Formula	Case	Method	Remark	Highest occupied orbital energy of the initial slab on the absolute vacuum scale [eV]	Slab LUMO energy vs. vacuum before the reaction step [eV]	Transition-state shift in the cell's outward dipole moment, referenced to the surface before the step [e Å]
SiO₂ (amorphous, Si-CH₃ coverage 4.1 nm⁻²)	etch step (*O)2Si(CH3)2 + HF(g) → (*O)SiF(CH3)2 + *OH (HF breaking the Si-O back bond), 1.45 nm² slab cell, reaction at the Si with starting bonds of 1.64 and 1.65 Å to O and 1.84 and 1.85 Å to C, of which the 1.65 Å one is cleaved	r2SCAN+rVV10	one patch of a glass that a learned potential made; one site of one small amorphous model	-7.25	-1.11	0.13